Compound, Symmetry, Case, Theory, Remark, Result
ordered Cd0.5Hg0.5S0.25Se0.75, P3m1, -, HSE06, -, calculated E_g 0.6 eV
HgSnAs2, I-42d, -, mBEEF, -, ΔH_f -0.1 eV atom⁻¹
B1 CdO, -, "under biaxial strain of +1.6% in the (001) plane, other dimensions fixed", HISS, -, lowest optical phonon frequency at Γ (imaginary shown as negative) 213.7 1/cm
Li2WOF5, Cm, -, HSE06, -, average volume per atom 11 Å^3/atom
Rb2CdF2I2, I4/mmm, "under biaxial strain of -1.5% in the (001) plane, other dimensions fixed", r2SCAN, -, strain energy E_s 2.925 meV per atom; direction-averaged in-plane stress σ_ip (positive for tension) -1.129 GPa
Na2CdPbS2Se2, Fmm2, -, PBEsol, -, lowest optical phonon frequency at Γ (imaginary shown as negative) 35.56 1/cm
ordered K0.5Na0.5CuTe0.5Se0.5, C2/m, -, PET-OMAD-S+D3(BJ) (machine-learned potential), -, isotropic shear modulus μ (Hill approximation) 27.95 GPa; Hill Young's modulus E_H 68.82 GPa; highest Gamma-point phonon wavenumber of the calculated cell 231.2 1/cm; mixing energy relative to KNaCu2Te2 and KNaCu2Se2 in the P-3m1 structure 9.465 meV per atom; Voigt-Reuss-Hill Poisson ratio ν_VRH 0.231; polycrystalline P-wave velocity 3.979 km s⁻¹
BeAg2PbS4, I-4, -, LDA, doubtful: the gap is so narrow that the bands may be crossed or inverted, calculated E_g 0.1 eV
K4ZnSb2, R-3m, -2% biaxial strain in the (10-10) plane, PBEsol, doubtful, static k value 8
SnSiO4, C2221, -, HSE06, -, calculated lowest direct bandgap 5.062 eV
HgP2, Pna21, -, MS-PBEl, -, ΔH_f 0.0 eV atom⁻¹
AgAuN4Te2, P-1, -, LDA, -, average electron effective mass 0.74 m_0
ZnC2N2S2, C2/m, -, rVV10, -, average volume per atom 17 Å^3/atom
Ga6N2PAs3, P3m1, -, MACE-MPA-0 (machine-learned potential), without LO-TO splitting, highest-frequency Γ mode without LO–TO splitting 555 1/cm
Ti6In2P, P-62m, -, MS2, doubtful: it includes the strain energy of another functional's geometry, ΔH_f -0.5 eV atom⁻¹
CsLi2TeCl, I4mm, -, PET-OMAD-S (machine-learned potential), -, elastic stiffness constant C44 0.74 GPa; Voigt-Reuss-Hill Poisson ratio ν_VRH 0.338; polycrystalline P-wave velocity 2.327 km s⁻¹; shear sound speed (polycrystalline) 1.151 km s⁻¹; Debye temperature from elastic constants 126.0 K